Calculated properties

Within the study of a defect (r2SCAN+rVV10, along one configuration coordinate), the point defect Ti$_{As}$ in triclinic As$_{16}$S$_{17}$ (No. 1) is found to have a full width at half height of the defect luminescence band at room temperature of 0.37 eV and a Huang–Rhys parameter S of the defect center of 29.6. monoclinic Ag$_8$In$_7$TcTe$_8$Se$_8$ (No. 5) was studied in r2SCAN+rVV10, where its formation energy per atom equals -0.32 eV/atom.